r2SCAN+rVV10 run on Fe1 Ni1 Se4 [C2/m, monoclinic] finished: unit cell dimension a = 12.04 Å, b-axis length = 3.483 Å, unit cell dimension c = 6.149 Å
DFT-PBEsol run on Co1 Ni1 Pd1 [P3m1, trigonal], Au incorporated on the Ni sublattice (Au_Ni) (site 3 of 4), x_Au = 8.33% finished: unit cell dimension a = 2.603 Å, unit cell dimension c = 24.95 Å, mean dopant–neighbour distance over the 12 closest atoms = 2.628 Å, volume change per atom = 1.493 %
r2SCAN+D3(BJ) run on 6R-tantalum diselenide [R3m, rhombohedral] finished: unit cell dimension a = 3.465 Å, unit cell dimension c = 37.87 Å; vs observed: a = 3.46 Å (6R)
DFT-r2SCAN run on Zr3Nb2MoN6 [P-6m2], W substituting for Nb, 1 in 8 finished: unit cell dimension a = 3.032 Å, unit cell dimension c = 16.79 Å, mean dopant–neighbour distance over the 6 closest atoms = 2.166 Å, volume change per atom = -0.308 %
DFT-r2SCAN run on N6 Sc1 Ti5 [C2/m, monoclinic] finished: unit cell dimension a = 5.229 Å, b-axis length = 9.059 Å, unit cell dimension c = 5.234 Å
DFT-r2SCAN run on Al4 Ba2 Ga3 Si1 [P-4m2, tetragonal] finished: unit cell dimension a = 4.572 Å, unit cell dimension c = 10.76 Å, density = 4.579 g/cm^3, mean distance to the closest neighbouring atom = 2.820 Å, average distance from Si to its 4 nearest neighbors = 2.636 Å
DFT-r2SCAN run on Ca1 La1 Se2 [P4/mmm, tetragonal], K incorporated on the La sublattice (K_La), x_K = 12.5% finished: unit cell dimension a = 4.277 Å, unit cell dimension c = 6.070 Å, mean dopant–neighbour distance over the 6 closest atoms = 3.075 Å, volume change per atom = 1.009 %
DFT-r2SCAN run on ordered PbS0.4Se0.2Te0.4 [C2, monoclinic], Br incorporated on the S sublattice (Br_S) (site 1 of 2), site fraction 1/6 finished: unit cell dimension a = 7.711 Å, b-axis length = 22.02 Å, unit cell dimension c = 4.456 Å, mean dopant–neighbour distance over the 6 closest atoms = 3.298 Å, volume change per atom = 1.786 %
DFT-r2SCAN run on Ni2Si (dinickel silicide) [P-62m, hexagonal] finished: unit cell dimension a = 6.377 Å, unit cell dimension c = 2.735 Å
DFT-r2SCAN run on galena (PbS) [Fm-3m] finished: unit cell dimension a = 5.975 Å, density = 7.450 g/cm^3, mean distance to the closest neighbouring atom = 2.987 Å, average distance from Pb to its 6 nearest neighbors = 2.987 Å; vs observed: a = 5.91 Å (rock-salt, 298 K), density 7.6 g/cm³ (galena)
DFT-r2SCAN run on ordered Ta0.25Nb0.75As0.125P0.875 [Amm2, orthorhombic] finished: unit cell dimension a = 3.349 Å, b-axis length = 6.689 Å
DFT-HSE06 run on F5 K1 Zr1 [Immm, orthorhombic] finished: unit cell dimension a = 4.184 Å, b-axis length = 7.551 Å, unit cell dimension c = 9.149 Å
DFT-PBEsol run on Fe3 Si4 [C2/m, monoclinic] finished: unit cell dimension a = 10.82 Å, b-axis length = 3.605 Å, unit cell dimension c = 4.638 Å, density = 5.374 g/cm^3, mean distance to the closest neighbouring atom = 2.278 Å, β (conventional cell) = 107.1 °
DFT-r2SCAN run on Al3 Ru1 Sc2 [P63/mmc, hexagonal] finished: unit cell dimension a = 5.276 Å, unit cell dimension c = 8.537 Å, density = 4.389 g/cm^3, mean distance to the closest neighbouring atom = 2.748 Å, shortest interatomic distance d_min = 2.607 Å
DFT-r2SCAN run on Ag1 Ge1 Rh1 S4 [Imma, orthorhombic], As incorporated on the S sublattice (As_S) (next to 1 Ag, 1 Ge and 2 Rh), site fraction 1/16 finished: unit cell dimension a = 7.207 Å, b-axis length = 7.329 Å, unit cell dimension c = 10.08 Å, mean dopant–neighbour distance over the 4 closest atoms = 2.464 Å, volume change per atom = 1.077 %
DFT-PBEsol run on monoclinic europium(II) iodide, Cl incorporated on the I sublattice (Cl_I) (4-fold site), site fraction 1/16 finished: unit cell dimension a = 7.426 Å, b-axis length = 8.046 Å, unit cell dimension c = 7.678 Å, mean dopant–neighbour distance over the 4 closest atoms = 3.135 Å, volume change per atom = -1.923 %
DFT-r2SCAN run on Ba1 Co2 P4 [I4/mmm, tetragonal] finished: unit cell dimension a = 6.580 Å, unit cell dimension c = 5.528 Å, density = 5.261 g/cm^3, mean distance to the closest neighbouring atom = 2.317 Å, average distance from Ba to its 24 nearest neighbors = 3.487 Å
DFT-PBEsol run on Co4 Cu9 Ru1 [P-6m2, hexagonal], Au incorporated on the Cu sublattice (Au_Cu) (site 3 of 5), x_Au = 11.1% finished: unit cell dimension a = 2.555 Å, unit cell dimension c = 29.38 Å, mean dopant–neighbour distance over the 12 closest atoms = 2.704 Å, volume change per atom = 4.921 %
DFT-r2SCAN run on Cd1 Mg1 S3 Zn1 [Cm, monoclinic], Ga incorporated on the Cd sublattice (Ga_Cd), x_Ga = 16.7% finished: unit cell dimension a = 13.26 Å, b-axis length = 3.962 Å, unit cell dimension c = 5.649 Å, mean dopant–neighbour distance over the 4 closest atoms = 2.494 Å, volume change per atom = -0.149 %
DFT-r2SCAN run on BaSnO3 [R-3] finished: unit cell dimension a = 5.690 Å, unit cell dimension c = 17.31 Å
r2SCAN+rVV10 run on 2H-tungsten diselenide, Hf incorporated on the W sublattice (Hf_W), site fraction 1/8 finished: unit cell dimension a = 3.346 Å, unit cell dimension c = 13.01 Å, mean dopant–neighbour distance over the 6 closest atoms = 2.605 Å, volume change per atom = 1.654 %
DFT-r2SCAN run on alpha-tungsten trioxide [P4/nmm, tetragonal], Lu incorporated on the W sublattice (Lu_W), site fraction 1/8 finished: unit cell dimension a = 5.364 Å, unit cell dimension c = 4.058 Å, mean dopant–neighbour distance over the 5 closest atoms = 2.108 Å, volume change per atom = 4.694 %
DFT-r2SCAN run on Mo5 Ta3 [I4mm, tetragonal] finished: unit cell dimension a = 4.520 Å, unit cell dimension c = 12.86 Å
DFT-PBEsol run on Co1 Ni1 Ru2 [Pmmm, orthorhombic] finished: unit cell dimension a = 2.568 Å, b-axis length = 3.608 Å, unit cell dimension c = 5.124 Å, density = 11.19 g/cm^3, mean distance to the closest neighbouring atom = 2.550 Å, average distance from Ru to its 12 nearest neighbors = 2.560 Å
DFT-r2SCAN run on chalcopyrite CuBSe2, Na incorporated on the Cu sublattice (Na_Cu), site fraction 1/8 finished: unit cell dimension a = 5.380 Å, unit cell dimension c = 9.572 Å, mean dopant–neighbour distance over the 4 closest atoms = 2.549 Å, volume change per atom = 2.441 %
DFT-r2SCAN run on Sc2InAl3N6 [P-3m1] finished: unit cell dimension a = 3.049 Å, unit cell dimension c = 14.93 Å
DFT-PBEsol run on Ag3 Al3 Co1 [R3m, rhombohedral] finished: unit cell dimension a = 2.844 Å, unit cell dimension c = 45.62 Å
DFT-PBEsol run on Hg1 P1 Sb1 [P3m1, trigonal] finished: unit cell dimension a = 3.832 Å, unit cell dimension c = 5.441 Å
DFT-r2SCAN run on Cr2 Ta1 W1 [Fm-3m, cubic], vanadium incorporated on the Cr sublattice, site fraction 1/16 finished: unit cell dimension a = 6.094 Å, mean dopant–neighbour distance over the 8 closest atoms = 2.658 Å, volume change per atom = 0.368 %
DFT-PBEsol run on ZrTiTa2N4 [Pmm2], Nb substituting for Zr, under -1% of biaxial strain in the (001) plane (on the ordered crystal's own axes), 1 in 4 finished: unit cell dimension a = 2.962 Å, b-axis length = 5.356 Å, unit cell dimension c = 5.203 Å, mean dopant–neighbour distance over the 6 closest atoms = 2.186 Å, volume change per atom = -0.623 %
DFT-r2SCAN run on Ag2 Al7 Sr1 Y2 [R-3m, rhombohedral], Ga incorporated on the Al sublattice (Ga_Al) (7-fold site), site fraction 1/28 finished: unit cell dimension a = 5.611 Å, unit cell dimension c = 26.50 Å, mean dopant–neighbour distance over the 7 closest atoms = 2.799 Å, volume change per atom = -0.128 %
DFT-r2SCAN run on rhombohedral nickel carbide, Al incorporated on the Ni sublattice (Al_Ni), x_Al = 4.17% finished: unit cell dimension a = 4.573 Å, unit cell dimension c = 12.85 Å, mean dopant–neighbour distance over the 2 closest atoms = 2.063 Å, volume change per atom = 1.134 %